Simulation summary

Q: What does LDA give for SiGe5P6 [#8] (remark: doubtful: it includes the strain energy of another functional's geometry)?
A: The formation energy from the elements is 0.00 eV atom⁻¹.